Calculated properties

Zn₂HgSSe₂ (Cmc2₁, #36) was studied in DFT (PBEsol), where its electron effective mass equals 0.07 m_e.
Within r2SCAN meta-GGA, ZrSi₂GeO₈ (Cm, #8) is found to have an electron effective mass of 0.60 m_e.
Within DFT (PBEsol), GaAl₃P₄ (Amm2, #38) (remark: doubtful) is found to have an electron effective mass of 0.37 m_e.
Na₂PbSiSe₄ (I4̄2m, #121) was studied in DFT (PBEsol), where its electron effective mass equals 0.44 m_e.
C₃H₅N₉ (P1̄, #2) was studied in r2SCAN+D3(BJ)-ATM, where its electron effective mass equals 2.40 m_e.
Within r2SCAN meta-GGA, TlAlPAs (Pmm2) is found to have an electron effective mass of 0.05 m_e.
Within DFT (PBEsol), SrMoS4 (I41/amd) (+3% biaxial strain in the (001) plane) is found to have an electron effective mass of 0.56 m_e.
Within WC, MgSnF6 (P312) is found to have an electron effective mass of 0.62 m_e.
monoclinic benzene (C₆H₆) (ε_biax = +1.5% in the (001) plane) was studied in rVV10, where its electron effective mass equals 1.40 m_e.
CsLaS₂ (R3̄m, #166) (ε_biax = +1.6% in the (112̄0) plane) was studied in LDA (VWN) (remark: doubtful), where its electron effective mass equals 0.59 m_e.
C₆H₆In₂F₂O₄ (P1̄, #2) was studied in HSE06+D3, where its electron effective mass equals 0.99 m_e.
Within r2SCAN+rVV10, C₃₄H₁₆ (P2₁/c, #14) (under biaxial strain of -2.25% in the (001) plane, other dimensions fixed) is found to have an electron effective mass of 1.10 m_e.
YGe₂TaO₈ (I4̄m2, #119) (uniaxial strain ε = +3% along [001]) was studied in DFT (PBEsol) (remark: doubtful), where its electron effective mass equals 0.45 m_e.
CaTiO3 (Amm2) was studied in DFT (PBEsol), where its electron effective mass equals 0.71 m_e.
HgCl (I4/mmm) was studied in HSEsol, where its electron effective mass equals 0.61 m_e.
Within SCC-DFTB+LJ (tight binding), C₁₄H₈S₂ (P2₁/c, #14) (external pressure of 8 GPa) is found to have an electron effective mass of 2.26 m_e.
Zn₂Ga₃AlO₈ (R3̄m, #166) (+3.6% [11̄00]/[0001] shear strain) was studied in r2SCAN meta-GGA, where its electron effective mass equals 0.28 m_e.
Within r2SCAN meta-GGA, RuCu₂O₂F₄ (C2/m, #12) is found to have an electron effective mass of 1.52 m_e.
Within GLLB-SC, ZnCd₃TeSe₃ (R3m, #160) is found to have an electron effective mass of 0.09 m_e.
CsRb₂MnO₄ (I4̄2m, #121) was studied in DFT-LDA (remark: doubtful), where its electron effective mass equals 1.39 m_e.
Within HSE06 hybrid DFT, Na₂BaBe₂F₈ (R3̄m, #166) (using the Na₂SrBe₂F₈ cell parameters) is found to have an electron effective mass of 0.55 m_e.
Within PBEsol+D3(BJ), alpha-Mg₂C₃ is found to have an electron effective mass of 0.44 m_e.
Within r2SCAN meta-GGA, Mg₂BeCd₃Te₆ (P3m1, #156) (under biaxial strain of -1.5% in the (0001) plane, other dimensions fixed) is found to have an electron effective mass of 0.15 m_e.
AlPS₂Se₂ (P1, #1) was studied in HSE06 hybrid DFT, where its electron effective mass equals 0.77 m_e.
Within MS0, Cd₃ZnS₂Te₂ (R3m, #160) is found to have an electron effective mass of 0.11 m_e.
ZnMn2TiO6 (R3) was studied in HSE06 hybrid DFT (remark: doubtful), where its electron effective mass equals 2.48 m_e.
He (Fm3̄m, #225) was studied in LDA+SOC, where its electron effective mass equals 1.09 m_e.
Within DFT (PBEsol), Mg2Pb3S3Se2 (Imm2) (at 2 GPa) is found to have an electron effective mass of 0.24 m_e.
InGa3Al3As7 (R3m) (-2.25% biaxial strain in the (0001) plane) was studied in HSE06 hybrid DFT, where its electron effective mass equals 0.09 m_e.
Within r2SCAN meta-GGA, KAg₃ZnC₆N₆ (P312, #149) (remark: doubtful: it relaxed to a cell whose proportions differ from the given one's by over 8%) is found to have an electron effective mass of 0.55 m_e.
Within DFT (PBEsol), M-type LuTaO₄ (ε_biax = +1% in the (100) plane) is found to have an electron effective mass of 1.52 m_e.
Si₂H₇N₃O₂ (P1̄, #2) was studied in TASK (remark: doubtful), where its electron effective mass equals 4.82 m_e.